Computed values

We ran HSE on MnFeSb$_6$ (space group C2/m, no. 12) and found that its calculated bandgap is 0.00 eV.
We ran HSE on C$_{28}$H$_{16}$Cd$_2$N$_4$O$_8$ (space group P-1, no. 2) and found that its calculated bandgap is 3.48 eV.
When Mg$_2$Au$_3$Al$_2$ (space group C2/m, no. 12) is calculated with r²SCAN, the calculated bandgap is 0.00 eV.
We ran HSE on NaTm(SO$_4$)$_2$ (space group P2$_1$/m, no. 11) (remark: 4f levels left out) and found that its calculated bandgap is 7.86 eV.
We ran HSE on K$_2$HBO$_2$ (space group Cmc2$_1$, no. 36) and found that its calculated bandgap is 6.17 eV.
When Cs$_2$HoTmSe$_4$ (space group P2/m, no. 10) is calculated with HSE (remark: 4f levels left out), the calculated bandgap is 2.57 eV.
We ran r²SCAN on Ba3Au3Zn (space group C2/m) and found that its calculated bandgap is 0.00 eV.
When HoYCBr2 (space group P3m1) is calculated with HSE (remark: 4f levels left out), the calculated bandgap is 1.52 eV.
We ran HSE on PdPt$_2$Se$_4$ (space group Fd-3m, no. 227) and found that its calculated bandgap is 0.00 eV.
We ran HSE on YbIr$_2$ (space group Fd-3m, no. 227) and found that its calculated bandgap is 0.00 eV.
We ran HSE on MnPSe$_3$ (space group R-3, no. 148) and found that its calculated bandgap is 2.42 eV. As measured, MnPSe3 (R-3) has an optical gap of 2.5 eV.
We ran HSE on C27H20Br2O3 (space group P1) and found that its calculated bandgap is 3.65 eV.